Q: What does TASK on r2SCAN geometries give for MgZnO2 (Pmc2₁) containing 6.6×10²⁰ cm⁻³ Sb dopants on Mg sites (Sb occupancy of 3.12% of the Mg sites) (ordered alloy, periodic array of neutral dopants, at the undoped r2SCAN lattice, no spin-orbit coupling) (remark: not checked against measurements)?
A: The Sb p level center in the CB above the VBM is 4.70 eV, the bottom of the Sb p level in the conduction band (above the valence band edge) is 4.55 eV, the top of the Sb p level in the conduction band above the valence band edge is 4.77 eV, the Sb p-level occupancy in the conduction band is 0.0 % and the share on Sb of the Sb p level in the conduction band is 41 %.